DFT results

Task: estimate the r2SCAN+rVV10//rev-vdW-DF2 result for atomic Br adsorbed on Mo/N-terminated β-Mo2N(001) (remark: the same calculation in rev-vdW-DF2 missed its lab check).
Answer: adsorption energy (negative if bound) -4.15 eV and formation energy (against HBr(g) and H2(g)) -2.46 eV